First-principles data

1. α-oxygen, at a pressure of 4.5 GPa: HISS calculated band-gap energy 4.55 eV
2. Cu₄CaP₂ [Cmmm, #65]: MS-PBEl calculated band-gap energy 0.00 eV
3. face-centered cubic Rn, fcc (A1) input geometry: DD-r²SCANH calculated band-gap energy 8.28 eV
4. Sr4MgZn3Ge4 [Pmm2]: r²SCAN calculated band-gap energy 0.00 eV
5. Pt₅Ir [C2/m, #12], at a pressure of 16 GPa: HSE06 calculated band-gap energy 0.00 eV
6. Ga5Al3Sb8 [Amm2]: BLYP calculated band-gap energy 0.39 eV
7. Ni₇Ge [P6̄m2, #187], (0001) in-plane biaxial strain of +3.6%, no out-of-plane cell relaxation: HISS calculated band-gap energy 0.00 eV
8. V₂CaO₂F₈ [C2/m, #12], at a pressure of 1 GPa: HSE06 calculated band-gap energy 4.97 eV
9. Ti₃Te₂Se [R32, #155]: PBEsol+DMFT calculated band-gap energy 0.00 eV
10. AlIrZrBa [F4̄3m, #216]: HSEsol calculated band-gap energy 0.25 eV
11. CrBi3Se6S2 [C2/m], on the lattice of CrSb3Se6S2: HSE06 calculated band-gap energy 0.00 eV
12. Mo₈Nb [I4/mmm, #139], biaxially strained by +1% in the (001) plane: HSE06 calculated band-gap energy 0.00 eV